First-principles data

According to HSE06, a slab model of the (100) surface of As$_2$CaCo$_4$ (thickness: approx. 14 Å, indexing: ordered cell) (remark: doubtful) has a work function of 4.83 eV. At the rev-vdW-DF2 level, a slab model of the (100) surface of NiSi$_2$Ti (thickness: approx. 11 Å, indexing: ordered cell) shows a work function of 4.65 eV. At the HISS+SOC level, a slab model of the (001) surface of AuInLa (thickness: approx. 12 Å, indexing: ordered cell) shows a work function of 3.10 eV. At the PBEsol level, a slab model of the (100) surface of MnPd$_8$V$_2$ (thickness: approx. 13 Å, indexing: ordered cell) (remark: doubtful) shows a work function of 4.21 eV. According to SOGGA, monoclinic F$_8$NiPd$_2$ (100) in C2/m (film thickness 4.5 Å) (remark: not the ground state; doubtful: the result may owe much to the strain of another method's geometry) has a work function of 7.06 eV. At the optB88-vdW level, monoclinic GaNi$_4$Ta (100) in C2/m (film thickness 8.5 Å) shows a work function of 4.55 eV. According to PBEsol, a slab model of the (010) surface of BaSi$_2$ (t ≈ 8 Å, outermost Ba atoms replaced with La) has a work function of 3.96 eV. According to AM05, hexagonal BaCuSi (11$\bar{2}$0) in P$\bar{6}$m2 (film thickness 10.3 Å) has a work function of 2.29 eV.